Simulation summary

Compound & Symmetry & Method & Remark & Energy per atom referenced to form 1 in space group P63/mmc [meV/atom] \\
\hline
NbN & P6$_3$mc & LDA & doubtful: it includes the strain energy of another functional's geometry & 291.4 \\